Relaxed structures from a DFT study of interstitial O near the interface of orthorhombic Hf0.5Zr0.5O2(100) on amorphous Al2O3

They can include metastable forms and reference structures, such as a clean host or a free molecule. Learned potentials proposed many of the starting structures, and made any amorphous part.

A periodic cell (Al54Hf25O182Zr25, charge -1, net moment 1 μB), relaxed in r2SCAN:
286
Lattice="11.3069 0 0 0.0483 11.343 0 0 0 24.4208" pbc="T T T"
O 7.115 3.967 0.017
O 4.47 10.789 0.037
O 6.191 1.598 0.061
O 8.623 6.127 0.147
O 3.61 8.18 0.087
O 7.514 8.705 0.101
O 1.383 3.409 0.154
O 4.697 4.488 0.208
O 10.075 10.082 0.366
O 8.976 2.181 0.484
O 11.133 6.455 0.497
O 1.804 10.996 0.483
Zr 6.417 11.09 0.919
Zr 4.143 6.391 1.041
Zr 1.913 1.645 1.125
Zr 8.861 4.254 1.143
Zr 11.103 8.324 1.223
Hf 5.542 3.038 1.44
Hf 1.076 5.069 1.409
Hf 3.254 9.744 1.421
Hf 9.863 0.629 1.535
Hf 7.561 7.226 1.494
O 3.791 1.839 1.759
O 8.171 10.948 1.946
O 10.652 4.047 2.049
O 1.544 8.614 2.058
O 5.933 6.208 2.222
O 5.117 10.166 2.33
O 9.451 7.923 2.403
O 0.404 1.151 2.474
O 7.306 3.412 2.539
O 2.796 5.644 2.508
O 6.071 1.207 2.677
O 3.854 7.999 2.703
O 1.631 3.404 2.777
O 8.371 5.673 2.779
O 10.593 10.271 2.841
O 0.37 6.428 3.083
O 7.138 8.549 3.109
O 2.636 10.981 3.059
O 9.382 1.766 3.202
O 4.876 3.948 3.19
Zr 4.354 0.649 3.701
Zr 8.82 9.685 3.705
Zr 11.145 2.901 3.778
Zr 2.116 7.433 3.776
Zr 6.597 5.12 3.857
Hf 5.351 8.612 4.019
Hf 7.546 1.835 4.085
Hf 3.078 4.094 4.114
Hf 9.876 6.375 4.07
Hf 0.803 10.94 4.077
O 3.179 2.033 4.624
O 10.005 4.346 4.638
O 7.728 11.117 4.627
O 5.452 6.596 4.681
O 1.039 8.918 4.691
O 4.739 10.342 4.851
O 0.124 1.303 5.116
O 2.404 5.833 5.112
O 9.218 8.113 5.082
O 6.946 3.535 5.174
O 5.78 1.317 5.362
O 1.313 3.575 5.409
O 8.106 5.836 5.371
O 3.571 8.1 5.35
O 10.37 10.386 5.415
O 8.832 2.01 5.831
O 4.351 4.316 5.823
O 11.125 6.577 5.797
O 2.065 11.149 5.805
O 6.577 8.821 5.872
Zr 1.947 1.842 6.424
Zr 8.761 4.084 6.417
Zr 4.257 6.37 6.41
Zr 10.959 8.642 6.401
Zr 6.476 10.868 6.393
Hf 3.054 9.627 6.625
Hf 9.964 0.608 6.748
Hf 0.97 5.172 6.74
Hf 7.766 7.397 6.737
Hf 5.499 2.889 6.764
O 4.547 10.883 7.132
O 6.1 6.206 7.227
O 10.596 3.971 7.286
O 1.472 8.51 7.326
O 8.319 10.789 7.334
O 3.712 1.933 7.395
O 0.461 1.108 7.742
O 2.752 5.72 7.694
O 7.282 3.442 7.759
O 9.553 7.937 7.761
O 6.136 1.263 8.049
O 8.512 5.646 7.978
O 3.953 8.086 8.013
O 10.63 10.189 8.048
O 1.589 3.439 8.078
O 5.868 10.144 8.416
O 9.4 1.774 8.485
O 4.931 4.028 8.501
O 0.396 6.261 8.479
O 7.263 8.167 8.615
O 2.643 10.704 8.566
Zr 4.393 0.481 8.998
Zr 6.67 5.172 9.012
Zr 2.171 7.37 9.037
Zr 11.113 2.858 9.069
Zr 8.779 9.678 9.12
Hf 0.797 10.786 9.325
Hf 7.596 1.861 9.418
Hf 3.143 3.919 9.368
Hf 9.904 6.395 9.362
Hf 5.42 8.488 9.551
O 5.326 6.436 9.849
O 0.934 8.765 9.934
O 3.23 1.907 9.984
O 10.089 4.367 10.013
O 7.794 11.215 10.037
O 2.47 5.674 10.238
O 0.183 1.171 10.327
O 7.027 3.591 10.358
O 9.34 8.098 10.456
O 8.084 5.885 10.567
O 5.778 1.33 10.732
O 1.319 3.431 10.739
O 3.532 8.015 10.707
O 4.685 10.318 10.671
O 10.303 10.409 10.658
O 6.872 8.934 11.032
O 8.917 2.043 11.191
O 11.139 6.588 11.205
O 4.349 4.178 11.254
O 2.045 10.859 11.258
Zr 1.889 1.507 11.55
Zr 8.634 4.149 11.668
Zr 4.102 6.213 11.672
Zr 11.083 8.741 11.668
Zr 6.521 10.881 11.718
Hf 0.808 5.019 11.88
Hf 7.922 7.407 11.99
Hf 10.012 0.602 12.17
Hf 5.33 2.695 12.226
Hf 3.393 9.517 12.156
O 5.913 6.892 12.319
O 10.461 4.117 12.678
O 2.336 5.912 12.75
O 8.448 10.692 12.744
O 3.423 1.937 12.801
O 1.506 8.515 12.833
O 0.385 1.621 12.958
O 7.085 3.38 12.98
O 8.324 5.702 13.126
O 6.093 0.902 13.243
O 9.696 8.074 13.162
O 11.106 10.344 13.152
O 5.224 9.752 13.267
O 3.815 7.674 13.472
O 9.417 1.976 13.935
O 1.367 3.858 13.929
Al 5.637 7.829 13.895
O 7.413 8.243 13.866
O 2.875 10.442 13.931
Al 10.962 2.964 13.959
O 4.405 3.813 14.132
Al 2.1 7.152 14.07
Al 8.694 9.51 14.097
Al 2.894 2.898 14.198
Al 1.202 9.915 14.211
Al 7.907 2.732 14.377
O 0.316 6.364 14.509
Al 7.683 5.751 14.767
O 5.933 6.082 14.779
Al 10.192 7.355 14.773
Al 6.408 0.316 14.863
Al 4.232 9.936 15.023
Al 4.48 5.182 15.196
O 1.574 8.424 15.318
O 7.791 10.546 15.287
O 8.077 4.144 15.441
Al 0.965 4.943 15.416
O 2.759 5.811 15.379
O 10.038 9.05 15.439
O 6.985 1.813 15.511
O 5.274 8.502 15.522
O 2.368 2.124 15.59
O 10.802 3.858 15.605
O 0.781 10.983 15.653
O 8.929 6.597 15.76
O 5.072 11.317 15.827
Al 1.662 0.91 16.515
O 3.248 9.928 16.541
Al 11.029 9.965 16.606
Al 9.367 3.986 16.667
O 4.458 4.882 16.949
Al 6.126 8.142 17.017
Al 2.217 8.638 16.965
Al 8.226 10.293 16.977
Al 7.322 1.982 17.202
O 1.17 5.211 17.236
O 9.072 2.325 17.285
O 6.657 6.449 17.424
O 7.864 8.623 17.354
Al 2.928 5.655 17.461
O 9.827 10.902 17.463
Al 4.342 10.998 17.499
O 0.47 1.406 17.749
Al 8.563 6.878 17.68
O 7.309 0.288 17.759
O 3.097 7.374 17.776
O 0.73 9.177 17.834
O 2.785 0.628 17.864
O 6.441 3.206 17.94
Al 5.945 4.852 17.906
O 5.355 9.422 17.936
O 8.984 5.072 18.002
Al 10.115 1.206 18.202
O 10.339 7.147 18.256
Al 0.222 5.846 18.599
O 5.063 0.307 18.998
Al 1.637 1.093 19.172
O 3.111 5.344 19.291
Al 0.044 8.332 19.309
Al 6.891 0.103 19.468
O 1.217 6.994 19.493
Al 4.996 9.221 19.616
O 1.663 2.847 19.743
O 5.854 4.951 19.669
O 7.984 6.813 19.714
O 10.181 2.104 19.77
O 10.847 4.733 19.78
Al 3.059 7.236 19.753
O 3.216 9.206 19.826
O 4.991 7.482 19.861
O 8.752 0.164 20.038
Al 9.037 5.135 19.959
O 0.52 11.194 19.972
O 9.825 8.905 20.127
Al 3.042 3.885 20.236
O 4.437 2.839 20.303
O 8.114 3.697 20.311
Al 6.309 6.467 20.335
Al 4.432 1.088 20.429
O 6.797 1.63 20.362
Al 0.068 3.196 20.407
Al 6.264 3.379 20.441
O 6.414 10.014 20.352
O 2.754 0.552 20.507
Al 8.585 1.969 20.635
Al 2.047 10.244 20.732
Al 10.238 10.596 20.652
O 0.82 8.941 20.963
Al 8.907 7.7 21.141
O 9.314 5.992 21.564
O 3.039 7.174 21.789
O 4.994 0.307 21.942
O 2.504 4.302 21.925
O 7.742 8.707 22.032
O 0.198 2.761 22.114
O 6.42 6.263 22.068
Al 6.311 10.311 22.099
O 6.205 3.53 22.256
O 8.722 2.067 22.4
O 0.465 6.356 22.426
Al 0.273 8.114 22.404
O 2.774 10.099 22.395
O 10.293 10.574 22.401
O 5.293 8.898 22.537
Al 2.126 5.908 22.634
Al 3.589 8.561 22.785
Al 1.774 2.991 22.906
O 9.868 7.993 22.888
Al 3.623 0.155 23.071
Al 6.588 7.788 23.104
Al 10.059 6.002 23.29
O 2.719 1.614 23.358
Al 7.259 2.501 23.361
Al 10.169 2.471 23.417
Al 6.045 4.988 23.389
Al 8.846 9.592 23.395
O 7.438 10.882 23.355
O 10.03 4.228 23.762
O 0.818 8.942 23.82
Al 0.244 10.686 23.81
O 11.133 1.103 24.217
O 5.917 6.689 24.319
O 2.417 5.836 24.36

A periodic cell (Al54Hf25O182Zr25, charge -2), relaxed in r2SCAN:
286
Lattice="11.3069 0 0 0.0483 11.343 0 0 0 24.4208" pbc="T T T"
O 6.197 1.601 0.095
O 7.109 3.97 0.053
O 8.617 6.118 0.142
O 3.613 8.183 0.1
O 7.518 8.69 0.089
O 4.488 10.771 0.075
O 1.392 3.413 0.156
O 4.689 4.477 0.217
O 10.079 10.081 0.366
O 8.952 2.176 0.463
O 11.127 6.454 0.49
O 1.816 10.995 0.505
Zr 6.413 11.115 0.96
Zr 1.923 1.66 1.148
Zr 4.144 6.391 1.058
Zr 8.858 4.262 1.162
Zr 11.105 8.322 1.233
Hf 1.072 5.075 1.417
Hf 9.876 0.624 1.547
Hf 5.545 3.054 1.482
Hf 7.553 7.221 1.496
Hf 3.259 9.741 1.461
O 3.797 1.839 1.775
O 8.17 10.957 1.938
O 10.652 4.026 2.045
O 1.556 8.609 2.056
O 5.956 6.136 2.197
O 9.43 7.934 2.359
O 0.419 1.142 2.485
O 2.793 5.638 2.514
O 5.101 10.212 2.452
O 7.327 3.409 2.574
O 6.072 1.216 2.712
O 3.872 7.995 2.697
O 1.618 3.401 2.771
O 8.388 5.686 2.79
O 10.59 10.277 2.84
O 0.366 6.432 3.07
O 7.098 8.53 3.095
O 2.664 10.933 3.112
O 9.392 1.748 3.205
O 4.89 3.941 3.228
Zr 8.82 9.659 3.7
Zr 4.388 0.609 3.777
Zr 11.133 2.915 3.795
Zr 2.12 7.442 3.79
Zr 6.622 5.152 3.89
Hf 7.563 1.825 4.122
Hf 3.074 4.074 4.105
Hf 9.877 6.416 4.096
Hf 5.33 8.628 4.088
Hf 0.816 10.911 4.101
O 3.168 2.004 4.575
O 9.997 4.379 4.65
O 5.344 6.563 4.619
O 0.962 8.875 4.649
O 7.722 11.065 4.652
O 9.342 8.175 5.015
O 0.199 1.316 5.114
O 2.411 5.825 5.121
O 4.724 10.356 5.112
O 6.951 3.547 5.191
O 3.538 8.129 5.345
O 5.848 1.263 5.391
O 1.306 3.577 5.392
O 8.097 5.94 5.405
O 10.437 10.431 5.446
O 8.915 2.084 5.785
O 11.139 6.575 5.81
O 6.574 8.691 5.803
O 2.1 11.103 5.816
O 4.229 4.179 5.864
Zr 1.991 1.834 6.409
Zr 8.754 4.144 6.429
Zr 4.189 6.313 6.371
Zr 10.984 8.64 6.407
Zr 6.611 10.755 6.522
Hf 10.075 0.721 6.712
Hf 5.515 2.832 6.729
Hf 3.228 9.705 6.708
Hf 0.962 5.152 6.753
O 6.016 5.813 7.047
Hf 7.565 7.339 7.011
O 3.807 1.6 7.224
O 10.628 3.968 7.294
O 1.563 8.544 7.282
O 8.476 11.047 7.271
O 2.728 5.676 7.739
O 0.534 1.142 7.764
O 7.293 3.368 7.778
O 9.407 7.994 7.779
O 4.928 10.252 7.765
O 8.528 5.59 7.98
O 4.007 7.914 7.951
O 10.729 10.196 8.026
O 6.197 1.083 8.06
O 1.686 3.433 8.079
O 7.106 9.321 8.156
O 0.35 6.354 8.435
O 9.472 1.826 8.515
O 4.902 3.62 8.526
O 2.676 10.776 8.515
O 6.706 7.17 8.915
Zr 4.385 0.64 9.033
Zr 6.489 5.093 9.02
Zr 2.187 7.386 9.001
Zr 8.913 9.826 9.04
Zr 11.194 2.892 9.084
Hf 5.456 8.715 9.271
Hf 0.866 10.829 9.332
Hf 7.641 1.893 9.405
Hf 9.867 6.403 9.359
Hf 3.191 4.099 9.459
O 4.695 5.778 9.734
O 3.163 1.962 9.94
O 0.98 8.8 9.941
O 10.17 4.401 10.048
O 7.814 11.26 10.033
O 0.209 1.197 10.345
O 2.213 5.772 10.32
O 7.008 3.588 10.394
O 9.278 8.166 10.381
O 4.751 10.392 10.507
O 8.111 5.842 10.582
O 3.641 8.049 10.61
O 10.343 10.454 10.641
O 5.748 1.37 10.735
O 1.329 3.461 10.765
O 6.802 8.953 10.941
O 8.925 2.064 11.195
O 11.029 6.642 11.228
O 2.119 10.912 11.214
O 4.153 4.085 11.435
Zr 1.915 1.57 11.562
Zr 4.018 6.208 11.642
Zr 11.06 8.759 11.641
Zr 8.636 4.17 11.681
Zr 6.546 10.891 11.669
Hf 0.753 5.077 11.853
Hf 7.866 7.426 11.884
Hf 3.417 9.528 12.07
Hf 10.032 0.629 12.158
O 5.875 6.849 12.194
Hf 5.326 2.688 12.275
O 10.452 4.127 12.71
O 8.46 10.7 12.709
O 2.292 5.904 12.782
O 1.512 8.526 12.783
O 3.433 1.863 12.863
O 0.393 1.632 12.963
O 7.088 3.398 13.005
O 8.314 5.742 13.113
O 9.665 8.101 13.13
O 11.12 10.354 13.125
O 6.116 0.897 13.233
O 5.205 9.766 13.171
O 3.804 7.687 13.427
Al 5.615 7.808 13.821
O 7.365 8.262 13.767
O 9.431 1.969 13.95
O 2.883 10.424 13.882
Al 10.974 2.969 13.972
O 1.379 3.832 13.983
Al 8.668 9.499 14.044
Al 2.092 7.17 14.052
Al 2.898 2.857 14.239
O 4.415 3.757 14.208
Al 1.212 9.918 14.171
Al 7.921 2.727 14.378
O 0.292 6.373 14.507
Al 7.664 5.738 14.738
O 5.91 6.083 14.725
Al 10.15 7.348 14.726
Al 6.413 0.316 14.849
Al 4.226 9.938 14.978
Al 4.469 5.177 15.194
O 1.571 8.433 15.29
O 7.779 10.526 15.259
O 8.075 4.144 15.442
Al 0.958 4.955 15.412
O 2.76 5.836 15.383
O 10.015 9.04 15.413
O 7.002 1.8 15.508
O 5.282 8.51 15.464
O 2.388 2.079 15.631
O 10.793 3.868 15.622
O 0.777 10.968 15.632
O 8.889 6.611 15.738
O 5.072 11.308 15.805
Al 1.649 0.872 16.527
O 3.248 9.924 16.506
Al 11.017 9.947 16.57
Al 9.358 3.978 16.674
Al 2.211 8.641 16.939
Al 8.225 10.285 16.947
O 4.454 4.899 16.953
Al 6.114 8.142 16.977
Al 7.32 1.974 17.198
O 1.17 5.222 17.234
O 9.067 2.318 17.305
O 7.848 8.622 17.339
O 6.642 6.45 17.408
O 9.822 10.89 17.437
Al 2.925 5.67 17.455
Al 4.338 10.986 17.482
O 7.301 0.274 17.742
Al 8.551 6.88 17.658
O 0.459 1.38 17.759
O 3.089 7.389 17.775
O 0.722 9.172 17.811
O 2.77 0.581 17.879
O 6.434 3.206 17.912
Al 5.942 4.85 17.907
O 5.339 9.408 17.919
O 8.972 5.078 17.998
Al 10.102 1.181 18.222
O 10.329 7.15 18.249
Al 0.217 5.853 18.593
O 5.058 0.302 18.993
Al 1.632 1.085 19.179
O 3.11 5.349 19.292
Al 0.041 8.339 19.298
Al 6.89 0.102 19.454
O 1.211 7 19.489
Al 4.999 9.217 19.607
O 1.671 2.847 19.738
O 5.858 4.94 19.674
O 7.977 6.814 19.714
O 10.192 2.112 19.778
O 10.846 4.736 19.773
Al 3.054 7.242 19.756
O 3.221 9.206 19.835
O 4.99 7.478 19.862
O 8.773 0.173 19.998
Al 9.034 5.141 19.954
O 0.522 11.188 19.979
O 9.825 8.908 20.125
Al 3.048 3.886 20.237
O 4.443 2.834 20.324
O 8.116 3.7 20.31
Al 6.306 6.462 20.34
O 6.414 10.017 20.347
Al 4.433 1.078 20.437
O 6.806 1.626 20.352
Al 0.078 3.203 20.41
O 2.752 0.552 20.515
Al 6.271 3.376 20.476
Al 8.593 1.975 20.633
Al 2.053 10.243 20.745
Al 10.242 10.595 20.657
O 0.821 8.941 20.965
Al 8.906 7.703 21.143
O 9.315 5.993 21.56
O 3.036 7.176 21.794
O 2.512 4.302 21.927
O 4.995 0.297 21.953
O 7.736 8.712 22.026
O 0.214 2.764 22.116
O 6.42 6.252 22.073
Al 6.319 10.303 22.103
O 6.237 3.513 22.287
O 8.739 2.061 22.393
O 0.466 6.353 22.425
Al 0.272 8.112 22.405
O 2.782 10.1 22.409
O 10.292 10.58 22.403
O 5.292 8.894 22.536
Al 2.126 5.908 22.642
Al 3.59 8.557 22.801
Al 1.79 2.987 22.914
O 9.864 7.995 22.878
Al 3.637 0.145 23.106
Al 6.587 7.783 23.106
Al 10.055 5.998 23.295
O 2.733 1.609 23.368
Al 7.31 2.49 23.421
Al 10.18 2.471 23.418
Al 6.043 4.976 23.41
Al 8.841 9.593 23.407
O 7.436 10.883 23.368
O 10.029 4.223 23.764
O 0.816 8.942 23.82
Al 0.25 10.686 23.821
O 11.138 1.105 24.225
O 5.903 6.69 24.316
O 2.416 5.843 24.367

A periodic cell (Al54Hf25O182Zr25), relaxed in r2SCAN:
286
Lattice="11.3069 0 0 0.0483 11.343 0 0 0 24.4208" pbc="T T T"
O 7.109 3.965 0.018
O 6.195 1.598 0.069
O 1.384 3.417 0.143
O 3.614 8.19 0.104
O 7.518 8.704 0.11
O 4.486 10.775 0.085
O 4.69 4.489 0.202
O 8.616 6.129 0.154
O 10.074 10.089 0.37
O 8.984 2.182 0.488
O 11.125 6.46 0.501
O 1.812 10.991 0.514
Zr 6.419 11.107 0.932
Zr 4.14 6.397 1.041
Zr 1.907 1.659 1.121
Zr 8.853 4.261 1.139
Zr 11.093 8.326 1.221
Hf 5.543 3.049 1.438
Hf 1.078 5.079 1.4
Hf 9.871 0.622 1.53
Hf 7.541 7.223 1.501
Hf 3.248 9.741 1.456
O 3.785 1.811 1.782
O 10.653 4.042 2.041
O 1.546 8.599 2.049
O 8.16 10.966 1.96
O 5.92 6.162 2.213
O 9.437 7.925 2.413
O 0.411 1.139 2.478
O 7.304 3.418 2.535
O 2.801 5.645 2.519
O 5.082 10.236 2.471
O 6.063 1.23 2.693
O 3.871 8.013 2.724
O 1.644 3.403 2.75
O 8.355 5.679 2.79
O 10.552 10.275 2.845
O 0.378 6.395 3.084
O 7.085 8.559 3.094
O 2.639 10.927 3.127
O 9.395 1.771 3.2
O 4.866 3.928 3.189
Zr 4.34 0.666 3.711
Zr 11.151 2.911 3.743
Zr 8.786 9.675 3.714
Zr 2.119 7.428 3.778
Zr 6.556 5.156 3.868
Hf 7.571 1.849 4.05
Hf 3.072 4.088 4.108
Hf 9.877 6.388 4.056
Hf 5.322 8.706 4.09
Hf 0.788 10.87 4.076
O 3.117 2.002 4.595
O 9.999 4.343 4.623
O 0.888 8.825 4.601
O 7.678 11.138 4.621
O 5.476 6.693 4.682
O 0.122 1.285 5.109
O 2.433 5.83 5.124
O 9.211 8.108 5.08
O 4.669 10.437 5.147
O 7.015 3.556 5.156
O 5.777 1.374 5.39
O 1.286 3.584 5.366
O 8.1 5.859 5.367
O 3.551 8.158 5.371
O 10.328 10.377 5.424
O 4.502 4.393 5.734
O 8.838 2.015 5.829
O 11.103 6.548 5.812
O 6.627 8.899 5.809
O 1.964 10.985 5.836
Zr 1.811 1.754 6.335
Zr 8.802 4.122 6.387
Zr 4.253 6.395 6.395
Zr 11.01 8.631 6.392
Zr 6.467 10.95 6.402
Hf 9.941 0.601 6.741
Hf 5.66 3.006 6.707
Hf 0.967 5.143 6.731
Hf 7.776 7.447 6.696
Hf 3.247 9.7 6.768
O 3.686 2.47 7.179
O 6.118 6.276 7.24
O 3.503 1.039 7.326
O 10.583 3.962 7.29
O 1.545 8.511 7.261
O 8.277 10.842 7.33
O 2.765 5.616 7.684
O 0.444 1.075 7.757
O 7.365 3.426 7.787
O 9.535 7.963 7.759
O 5.098 10.166 7.855
O 8.495 5.695 7.978
O 3.925 7.93 7.996
O 10.642 10.187 8.035
O 6.035 1.243 8.051
O 1.524 3.418 8.083
O 9.396 1.728 8.508
O 4.99 4.09 8.475
O 0.395 6.276 8.454
O 7.189 8.477 8.475
O 2.693 10.571 8.616
Zr 6.682 5.193 9.024
Zr 2.142 7.372 9.013
Zr 11.099 2.848 9.084
Zr 8.84 9.699 9.097
Zr 4.417 0.46 9.187
Hf 3.141 3.972 9.273
Hf 0.814 10.785 9.315
Hf 7.597 1.85 9.425
Hf 9.91 6.397 9.355
Hf 5.409 8.55 9.414
O 5.406 6.54 9.843
O 3.202 1.929 9.87
O 0.909 8.771 9.917
O 10.079 4.365 10.002
O 7.679 11.167 9.963
O 2.482 5.688 10.207
O 0.192 1.166 10.338
O 7.021 3.581 10.37
O 9.32 8.102 10.429
O 8.094 5.883 10.564
O 4.769 10.274 10.578
O 10.304 10.422 10.641
O 1.331 3.449 10.727
O 3.522 8.036 10.672
O 5.737 1.321 10.762
O 6.826 8.886 11.019
O 8.891 2.003 11.173
O 4.374 4.198 11.205
O 11.142 6.589 11.192
O 2.134 10.902 11.215
Zr 1.899 1.549 11.532
Zr 4.117 6.241 11.631
Zr 8.639 4.155 11.673
Zr 11.072 8.738 11.664
Zr 6.557 10.846 11.754
Hf 0.822 5.027 11.881
Hf 7.9 7.41 11.98
Hf 3.402 9.507 12.142
Hf 10.041 0.611 12.177
Hf 5.352 2.744 12.233
O 5.922 6.829 12.347
O 10.473 4.101 12.661
O 2.361 5.919 12.725
O 8.47 10.671 12.719
O 3.443 1.96 12.763
O 1.519 8.523 12.803
O 0.417 1.627 12.951
O 7.115 3.389 12.992
O 8.342 5.703 13.122
O 9.693 8.075 13.148
O 11.135 10.351 13.121
O 6.136 0.911 13.245
O 5.22 9.775 13.214
O 3.827 7.689 13.446
O 7.401 8.258 13.846
O 9.442 1.962 13.92
O 1.384 3.866 13.913
Al 5.64 7.795 13.9
O 2.884 10.438 13.914
Al 10.986 2.966 13.96
O 4.426 3.805 14.121
Al 2.118 7.151 14.055
Al 8.694 9.502 14.099
Al 2.907 2.895 14.183
Al 1.213 9.916 14.206
Al 7.935 2.721 14.383
O 0.327 6.362 14.48
Al 7.7 5.737 14.767
O 5.948 6.077 14.798
Al 10.2 7.351 14.758
Al 6.417 0.336 14.874
Al 4.231 9.947 15.02
Al 4.49 5.172 15.197
O 1.592 8.421 15.298
O 7.799 10.555 15.277
O 8.111 4.137 15.437
Al 0.982 4.953 15.409
O 2.772 5.812 15.356
O 10.052 9.052 15.414
O 7 1.825 15.522
O 5.277 8.515 15.503
O 2.368 2.104 15.558
O 10.823 3.857 15.599
O 0.783 10.982 15.641
O 8.935 6.604 15.749
O 5.074 11.324 15.821
Al 1.666 0.907 16.511
O 3.246 9.939 16.535
Al 11.028 9.969 16.598
Al 9.391 3.982 16.675
O 4.457 4.877 16.949
Al 6.125 8.145 17.009
Al 2.222 8.64 16.956
Al 8.222 10.302 16.975
Al 7.334 1.993 17.215
O 1.179 5.228 17.227
O 9.085 2.325 17.293
O 7.864 8.628 17.338
O 6.657 6.454 17.426
Al 2.936 5.66 17.473
O 9.825 10.901 17.454
Al 4.344 11.005 17.501
O 0.473 1.399 17.747
Al 8.567 6.885 17.679
O 7.303 0.294 17.758
O 3.108 7.382 17.768
O 0.733 9.178 17.82
O 2.795 0.642 17.86
O 6.447 3.215 17.948
Al 5.945 4.859 17.912
O 5.355 9.426 17.928
O 8.995 5.079 17.998
Al 10.12 1.197 18.217
O 10.342 7.157 18.254
Al 0.227 5.858 18.597
O 5.061 0.294 19.014
Al 1.644 1.098 19.172
O 3.116 5.353 19.296
Al 0.05 8.343 19.307
Al 6.896 0.106 19.471
O 1.225 7.007 19.488
Al 5.001 9.236 19.613
O 1.671 2.854 19.74
O 5.852 4.959 19.674
O 7.986 6.821 19.713
O 10.191 2.115 19.775
O 10.855 4.744 19.779
Al 3.066 7.249 19.757
O 3.22 9.215 19.832
O 4.994 7.495 19.864
O 8.767 0.174 20.021
Al 9.042 5.142 19.958
O 0.524 11.196 19.97
O 9.83 8.911 20.131
Al 3.051 3.888 20.236
O 4.443 2.838 20.305
O 8.118 3.704 20.309
Al 6.31 6.475 20.338
Al 4.436 1.087 20.445
O 6.804 1.631 20.366
Al 0.078 3.206 20.408
Al 6.269 3.382 20.437
O 6.424 10.016 20.358
O 2.755 0.558 20.513
Al 8.593 1.978 20.634
Al 2.053 10.251 20.742
Al 10.245 10.601 20.655
O 0.825 8.948 20.97
Al 8.907 7.708 21.14
O 9.313 6 21.564
O 3.041 7.18 21.797
O 2.514 4.302 21.927
O 5 0.306 21.963
O 7.745 8.718 22.04
O 0.206 2.763 22.115
O 6.421 6.27 22.074
Al 6.322 10.309 22.105
O 6.208 3.531 22.255
O 8.727 2.068 22.401
O 0.466 6.357 22.431
Al 0.275 8.116 22.406
O 2.78 10.106 22.413
O 10.293 10.579 22.406
Al 2.127 5.909 22.633
O 5.295 8.904 22.551
Al 3.592 8.562 22.797
Al 1.786 2.986 22.901
O 9.869 7.996 22.895
Al 3.639 0.147 23.105
Al 6.59 7.792 23.111
Al 10.054 6.007 23.287
O 2.729 1.609 23.378
Al 7.261 2.502 23.355
Al 10.175 2.476 23.417
Al 6.042 4.989 23.385
Al 8.847 9.594 23.401
O 7.436 10.886 23.377
O 10.025 4.232 23.762
O 0.815 8.945 23.826
Al 0.25 10.686 23.811
O 11.146 1.104 24.22
O 5.916 6.696 24.328
O 2.415 5.847 24.364
